formula  symmetry  system  method  valence band maximum below the vacuum level [eV]
Zn2BeTe3  -  thin (100)-oriented layer, about 8 Å thick ({110} on the underlying cubic axes), with S for the outermost Te  DFT (PBEsol)  5.47
zircon-type lutetium vanadate  -  (100) face, 3.5 Å film  HISS+SOC  8.79
orthorhombic NaO (disodium peroxide)  Cmce, #64  (110) face, 4.3 Å film  HSE06 hybrid DFT  4.04
tetragonal SnCs2Cl3Br  I4mm, #107  (100) face, 5.5 Å film  r2SCAN meta-GGA  5.02